First-principles data

We ran hybrid DFT (HSE06) on the (11-20) surface of Ru-Ir-Ni-Al compound RuIrNi2Al4 (#166) (8.3 Å slab) (remark: doubtful: it includes the strain energy of another functional's geometry) and found that its surface formation energy is 1.79 J/m2.
When the (110) surface of CuGa2AsSe2 (#36) (11.9 Å slab) is calculated with PBEsol+D3(BJ) (remark: doubtful: it includes the strain energy of another functional's geometry), the surface formation energy is 0.72 J/m2.
When the (10-10) surface of Rb2AgCoCl6 (P-3m1) (11.8 Å film) is calculated with hybrid DFT (HSE06), the surface formation energy is 0.10 J/m2.
When the (11-20) surface of cesium rubidium potassium antimonide Cs3RbK2Sb2 (#156) (15.4 Å slab) is calculated with DFT (r2SCAN), the surface formation energy is 0.25 J/m2.
When the (110) surface of PuTe (Fm-3m) (4.3 Å film) is calculated with DFT (LDA) (remark: doubtful: it includes the strain energy of another functional's geometry), the surface formation energy is 0.98 J/m2.
We ran PET-OMAD-S (machine-learned potential) on the (0001) surface of Y-Pt-Pd compound YPt2Pd3 (#166) (7.0 Å slab) and found that its surface formation energy is 1.43 J/m2.
We ran DFT (r2SCAN) on the (110) surface of Sr-Ag-Al compound SrAg2Al2 (#129) (4.4 Å slab) and found that its surface formation energy is 0.90 J/m2.
When the (10-10) surface of Co-Au-Cu-Sn compound Co2AuCuSn4 (#164) (10.5 Å slab) is calculated with hybrid DFT (HSE06) (remark: doubtful: it includes the strain energy of another functional's geometry), the surface formation energy is 1.10 J/m2.